With r²SCAN, we obtain for Hf2CrIn in P4/mmm, no. 123 an electrons per atom (filled shells, In 5p) of 2.4 and a band centre from the Fermi level (filled shells, In 5p) of -2.94 eV.
Calculations on Cs4CaPb3F12 in Im-3m, no. 229 with r²SCAN yield an electrons per atom (filled shells, Cs 5p) of 5.9, a band centre from the valence band top (filled shells, Cs 5p) of -7.61 eV, an electrons per atom (filled shells, Pb 6s) of 1.9, a band centre from the valence band top (filled shells, Pb 6s) of -5.36 eV, an electrons per atom (filled shells, Pb 6p) of 0.7 and a band centre from the valence band top (filled shells, Pb 6p) of -4.53 eV.
Calculations on K2PtTe2 in Immm, no. 71 with r2SCAN+rVV10 yield an electrons per atom (filled shells, K 3p) of 6.0, a band centre from the valence band top (filled shells, K 3p) of -14.36 eV, an electrons per atom (filled shells, Pt 5d) of 9.1, a band centre from the valence band top (filled shells, Pt 5d) of -2.66 eV, an electrons per atom (filled shells, Te 5s) of 1.8 and a band centre from the valence band top (filled shells, Te 5s) of -10.97 eV.
With r²SCAN, we obtain for NiMn2Te4 in C2/m, no. 12 an electrons per atom (filled shells, Ni 3d) of 8.8, a band centre from the Fermi level (filled shells, Ni 3d) of -2.28 eV, an electrons per atom (filled shells, Mn 3d) of 5.5, a band centre from the Fermi level (filled shells, Mn 3d) of -3.42 eV, an electrons per atom (filled shells, Te 5s) of 1.9 and a band centre from the Fermi level (filled shells, Te 5s) of -11.56 eV.